4H-SiC (P63mc), Fe on Si's site, 4H polytype, charge -2, spin 2, on the hexagonal site of Si, about Cs symmetry, nucleus: Si with 4 C at 1.82 to 1.91 Å, 3.07 Å from the atom with the most spin, mean of 2 alike, the lower in isotropic coupling's size of 2 such by DD-PBE0 on HSE06 geometries (remark: sensitive to the k-mesh) -> N↑ − N↓ in the atom's Voronoi cell 0.017 electrons
fluorinated α-Al2O3(0001), with 15.3 bridging F per nm², after replacing 1.5 O per nm² by 2 F each, surface unit cell of 1.37 nm² by r2SCAN+rVV10 (remark: a rebuilt layer, which a real surface needn't reach; from a provisional projection) -> average ICOHP of intact back bonds to F and O before modification, for surface Al that bonds to 1 added F -4.78 eV, average ICOHP of intact back bonds to F and O after modification, for surface Al bonded to 1 added F -4.99 eV